optB88-vdW//rev-vdW-DF2 predicts that H2O adsorbed on Cu(111) (remark: the same calculation in rev-vdW-DF2 missed its lab check) has an E_ads (negative if bound) of -0.32 eV.